DFT results

amorphous hafnium magnesium strontium oxynitride (Mg/(Hf+Mg+Sr) = 0.38, Sr/(Hf+Mg+Sr) = 0.08, N/(N+O) = 0.06) / r²SCAN+rVV10 (remark: a learned potential made the glass; this method failed its lab check; its conductivities tend to be low) / κ at 300 K in the Allen-Feldman model: 0.817 W/mK / thermal diffusivity α at 300 K: 0.325 mm²/s